DFT results

DFT-PBEsol predicts that CoNi5O8 (F-43m) (remark: doubtful) has a DOS within ~0.4 eV of E_F of 0.472 states/eV per atom, a spin polarization around the Fermi energy of -77.11 % and a maximum spin magnetic moment on a single atom of 2.234 Bohr magnetons.

SOGGA predicts that anticotunnite magnesium silicide (at 12 gigapascals) has a DOS within ~0.4 eV of E_F of 0.222 states/eV per atom.

DFT-PBEsol gives HfZr2TiN4 (Pmm2) a DOS within ~0.4 eV of E_F of 0.353 states/eV per atom and a configurational energy (Pmmm ordering taken as zero) of -9.641 meV/atom.

vdW-DF-C09 gives W2MoAl7Co (Cm) a DOS within ~0.4 eV of E_F of 0.575 states/eV per atom.